Simulation summary

crystal  space group  system  theory  remark  result
Li2CoGeS4  Pc, #7  neutral Li on the Ge site, simulation box of 32 atoms  r2SCAN+rVV10  -  total spin moment m_s of the cell 15 μB; max. atomic spin moment m_s 2.568 μB
Co2CuAl2  R-3m, #166  neutral Al vacancy, 35-atom cell, chemical potentials of the pure elements  PBEsol  -  formation energy 1.15 eV
Zr2Ti3Si4  P21/c, #14  -  PBEsol  -  volume per atom 15.9 Å3/atom
SiAsS  -  neutral Si vacancy in a sheet, 36-atom cell  SG4  -  ionisation energy 5.40 eV
KRb3CdP2  R3m, #160  -  PBEsol  -  K_0 16 GPa
Y4SiSb2  I-42d, #122  Hf substituting for Y, substitution level 1/16  r2SCAN-L  -  electronic density of states near the Fermi level (within about 0.4 eV) 0.801 states/eV per atom
Ca2Ge3O8  C2/m, #12  -  r2SCAN+D3(BJ)-ATM  -  volume per atom 11.6 Å3/atom
YZrHCl  R3m, #160  Bi substituting for Y, substitution level 1/7  LDA  -  electronic density of states near the Fermi level (within about 0.4 eV) 0.669 states/eV per atom
ScSeCl  -  neutral Cl on the Se site in a sheet, 36-atom cell, chemical potentials of the pure elements  r2SCAN+D3(BJ)-ATM  doubtful: it includes the strain energy of another functional's geometry  formation energy -0.14 eV
Sr2BiF2  I4/mmm, #139  -  r2SCAN  -  electronic density of states near the Fermi level (within about 0.4 eV) 0.154 states/eV per atom
KNaSmNbO5  P4/nmm  -  MACE-MPA-0 (machine-learned potential)  -  heat of formation -2.79 eV/atom
Na2ScCrSe4  P2/m  -  evGW@r2SCAN  -  calculated largest gap near E_F 2.500 eV; calculated highest occupied to lowest unoccupied eigenvalue gap 2.500 eV